First-principles data

monoclinic HfO2, F(O)-V(Hf) associate | hybrid DFT (HSE06) | total spin moment for q = -3: 0 μB
ZrHfO4 (Pc, no. 7), Al(Zr)-Mg(Hf) associate, atomically ordered alloy | hybrid DFT (HSE06) (remark: Al_Zr–Mg_Hf can rearrange into a lower defect) | total spin moment for q = -3: 0 μB